DFT results

Crystal; Case; Theory; Remark; Scatter (1σ) of the core-level Zn 2p binding-energy shift (over 8 sites where that is Zn) [eV]
amorphous In-Ga-Zn oxide (In:Ga:Zn = 3:1:1); metal atom (of those within 4 Å) whose 1s level changes most at an O vacancy (charge +2); r2SCAN ΔSCF; "not checked against measurements; a learned potential made the glass; some sites include a lasting rearrangement of the glass"; 0.27